When HgIn (R-3m) is calculated with r²SCAN+rVV10, the plasma frequency along a is 9.13 eV, the plasma frequency along b is 9.13 eV, the plasma frequency along c is 9.55 eV and the highest plasma frequency of any direction is 9.55 eV. We ran r²SCAN+rVV10 on Hg₃SbO₂F₆ (R3̄m) and found that its plasma frequency along a is 3.46 eV, its plasma frequency along b is 3.46 eV, its plasma frequency along c is 1.57 eV and its highest plasma frequency of any direction is 3.46 eV. We ran r²SCAN+rVV10 on CuTiGe (Pnma) and found that its plasma frequency along a is 3.05 eV, its plasma frequency along b is 2.19 eV, its plasma frequency along c is 2.35 eV and its highest plasma frequency of any direction is 3.05 eV. When Cd3In4Al (I4/mmm) is calculated with r²SCAN+rVV10, the plasma frequency along a is 9.45 eV, the plasma frequency along b is 9.45 eV, the plasma frequency along c is 9.26 eV and the highest plasma frequency of any direction is 9.45 eV. We ran DFT (r2SCAN) on Al₃Hf₃C₅ (P6₃/mmc) and found that its plasma frequency along a is 4.43 eV, its plasma frequency along b is 4.43 eV and its plasma frequency along c is 0.56 eV. We ran r²SCAN+rVV10 on Po₂Te₃ (C2/m) and found that its plasma frequency along a is 3.56 eV, its plasma frequency along b is 8.37 eV, its plasma frequency along c is 6.00 eV and its highest plasma frequency of any direction is 8.37 eV. We ran r²SCAN+rVV10 on Sn₂Sb (I4₁/amd) and found that its plasma frequency along a is 7.14 eV, its plasma frequency along b is 7.14 eV, its plasma frequency along c is 7.55 eV and its highest plasma frequency of any direction is 7.55 eV. We ran r²SCAN+rVV10 on CsIn3F6 (Fm-3m) and found that its plasma frequency along a is 1.08 eV, its plasma frequency along b is 1.08 eV, its plasma frequency along c is 1.08 eV and its highest plasma frequency of any direction is 1.08 eV. We ran r²SCAN+rVV10 on Bi₄Se₂S (R3̄m) and found that its plasma frequency along a is 1.26 eV, its plasma frequency along b is 1.26 eV, its plasma frequency along c is 0.76 eV and its highest plasma frequency of any direction is 1.26 eV. When Bi₂Sb (Pmma) is calculated with r²SCAN+rVV10, the plasma frequency along a is 3.03 eV, the plasma frequency along b is 9.42 eV, the plasma frequency along c is 2.89 eV and the highest plasma frequency of any direction is 9.42 eV. When MoNCl (Pmmn) is calculated with DFT (r2SCAN), the plasma frequency along a is 6.30 eV, the plasma frequency along b is 1.49 eV and the plasma frequency along c is 0.10 eV. We ran r²SCAN+rVV10 on InCd (P4/nmm) and found that its plasma frequency along a is 9.57 eV, its plasma frequency along b is 9.57 eV, its plasma frequency along c is 7.64 eV and its highest plasma frequency of any direction is 9.57 eV. We ran r²SCAN+rVV10 on Bi₂Te (P3̄m1) and found that its plasma frequency along a is 1.08 eV, its plasma frequency along b is 1.08 eV, its plasma frequency along c is 0.52 eV and its highest plasma frequency of any direction is 1.08 eV. We ran r²SCAN+rVV10 on SbI₂ (Fd3̄m) and found that its plasma frequency along a is 1.89 eV, its plasma frequency along b is 1.89 eV, its plasma frequency along c is 1.89 eV and its highest plasma frequency of any direction is 1.89 eV. We ran r²SCAN+rVV10 on Cu3In (I4/mmm) and found that its plasma frequency along a is 9.11 eV, its plasma frequency along b is 9.11 eV, its plasma frequency along c is 9.71 eV and its highest plasma frequency of any direction is 9.71 eV. When SnTe₂ (P3̄m1) is calculated with r²SCAN+rVV10, the plasma frequency along a is 2.02 eV, the plasma frequency along b is 2.02 eV, the plasma frequency along c is 2.48 eV and the highest plasma frequency of any direction is 2.48 eV. When Sn₂GaGe₂ (I4₁/amd) is calculated with r²SCAN+rVV10, the plasma frequency along a is 3.75 eV, the plasma frequency along b is 3.75 eV, the plasma frequency along c is 3.26 eV and the highest plasma frequency of any direction is 3.75 eV. When SnNaS₂ (R3̄m) is calculated with r²SCAN+rVV10, the plasma frequency along a is 3.49 eV, the plasma frequency along b is 3.49 eV, the plasma frequency along c is 2.10 eV and the highest plasma frequency of any direction is 3.49 eV. When Ba2HfNbO6 (Fm-3m) is calculated with r²SCAN+rVV10, the plasma frequency along a is 3.38 eV, the plasma frequency along b is 3.38 eV, the plasma frequency along c is 3.38 eV and the highest plasma frequency of any direction is 3.38 eV. When CdHgAg (I4mm) is calculated with r²SCAN+rVV10, the plasma frequency along a is 8.36 eV, the plasma frequency along b is 8.36 eV, the plasma frequency along c is 7.97 eV and the highest plasma frequency of any direction is 8.36 eV. When Ac₂Te₃S₂ (Cmcm) is calculated with DFT (r2SCAN), the plasma frequency along a is 7.23 eV, the plasma frequency along b is 0.13 eV and the plasma frequency along c is 7.15 eV. We ran r²SCAN+rVV10 on InTe3 (Im-3m) and found that its plasma frequency along a is 7.36 eV, its plasma frequency along b is 7.36 eV, its plasma frequency along c is 7.36 eV and its highest plasma frequency of any direction is 7.36 eV. We ran r²SCAN+rVV10 on HfGeSi (Fdd2) and found that its plasma frequency along a is 5.72 eV, its plasma frequency along b is 6.32 eV, its plasma frequency along c is 5.87 eV and its highest plasma frequency of any direction is 6.32 eV. When InZn₃ (P6₃/mmc) is calculated with r²SCAN+rVV10, the plasma frequency along a is 9.42 eV, the plasma frequency along b is 9.42 eV, the plasma frequency along c is 9.92 eV and the highest plasma frequency of any direction is 9.92 eV. When Hf₂Sb₃ (P4/nmm) is calculated with r²SCAN+rVV10, the plasma frequency along a is 4.36 eV, the plasma frequency along b is 4.36 eV, the plasma frequency along c is 1.13 eV and the highest plasma frequency of any direction is 4.36 eV. We ran r²SCAN+rVV10 on SbO₂ (Fd3̄m) and found that its plasma frequency along a is 0.48 eV, its plasma frequency along b is 0.48 eV, its plasma frequency along c is 0.48 eV and its highest plasma frequency of any direction is 0.48 eV. We ran r²SCAN+rVV10 on Li₅Te₄F (I4̄) and found that its plasma frequency along a is 1.00 eV, its plasma frequency along b is 1.00 eV, its plasma frequency along c is 9.03 eV and its highest plasma frequency of any direction is 9.03 eV. When Zn₂HgAg₂ (R3̄m) is calculated with r²SCAN+rVV10, the plasma frequency along a is 6.90 eV, the plasma frequency along b is 6.90 eV, the plasma frequency along c is 7.61 eV and the highest plasma frequency of any direction is 7.61 eV. We ran r²SCAN+rVV10 on BiBaO₃ (Pm3̄m) and found that its plasma frequency along a is 4.09 eV, its plasma frequency along b is 4.09 eV, its plasma frequency along c is 4.09 eV and its highest plasma frequency of any direction is 4.09 eV. When SnF3 (R-3c) is calculated with r²SCAN+rVV10, the plasma frequency along a is 3.51 eV, the plasma frequency along b is 3.51 eV, the plasma frequency along c is 3.55 eV and the highest plasma frequency of any direction is 3.55 eV. We ran r²SCAN+rVV10 on Mo₂LiO₆ (R3) and found that its plasma frequency along a is 3.93 eV, its plasma frequency along b is 3.93 eV, its plasma frequency along c is 4.32 eV and its highest plasma frequency of any direction is 4.32 eV. We ran r²SCAN+rVV10 on BiSb₂As (P4mm) and found that its plasma frequency along a is 2.80 eV, its plasma frequency along b is 2.80 eV, its plasma frequency along c is 0.85 eV and its highest plasma frequency of any direction is 2.80 eV.